At the PET-OMat-S (machine-learned potential) level, UPtP2 in P4/nmm shows an elastic constant C11 of 181.8 GPa, an elastic constant C12 of 207.1 GPa, an elastic constant C13 of 73.77 GPa, an elastic constant C33 of 198.2 GPa and an elastic constant C44 of 33.27 GPa.

According to PET-OMAD-S (machine-learned potential), rhombohedral GaP₅Sc₂Y₂ in R3̄m, rhombohedral has an elastic constant C11 of 121.5 GPa, an elastic constant C12 of 90.83 GPa, an elastic constant C13 of 62.46 GPa, an elastic constant C33 of 148.7 GPa and an elastic constant C44 of -44.50 GPa.

At the PET-OMAD-S (machine-learned potential) level, cubic CaGeHg₂ in Fm3̄m, cubic (remark: doubtful: the cell is unstable against strain in DFT) shows an elastic constant C11 of 44.29 GPa, an elastic constant C12 of 54.20 GPa and an elastic constant C44 of 13.54 GPa.

At the r2SCAN meta-GGA level, rhombohedral CGaW₂ in R3̄m, rhombohedral (remark: doubtful: the cell is unstable against strain in DFT) shows an elastic constant C11 of 197.0 GPa, an elastic constant C12 of 297.3 GPa, an elastic constant C13 of 180.3 GPa, an elastic constant C33 of 413.1 GPa and an elastic constant C44 of -177.7 GPa.